{"compound": "ordered Cd0.2Zn0.8S", "space_group": "P63mc, hexagonal", "method": "DFT-r2SCAN", "r2SCAN-calculated ε_inf": 5.42, "experiment": "Cd0.2Zn0.8S (alloy): electronic permittivity 5.1 (infrared reflection)"}
{"compound": "thortveitite (Sc2Si2O7)", "space_group": "C2/m", "method": "DFT-r2SCAN", "r2SCAN-calculated ε_inf": 3.34}
{"compound": "Mo4N3", "space_group": "Imm2", "system": "dilute Sc solute", "method": "DFT-r2SCAN", "ΔH_sol(Sc) [eV]": -2.14, "solution energy of Sc at the solubility limit [eV]": 1.15, "change in supercell volume due to one Sc atom [Å³]": 2.5}
{"compound": "Li2NiO2", "space_group": "Immm", "method": "DFT-r2SCAN", "theoretical density [g/cm^3]": 3.77, "energy above the lowest-energy combination of other phases [meV per atom]": -27, "cohesion energy [eV/atom]": 4.38}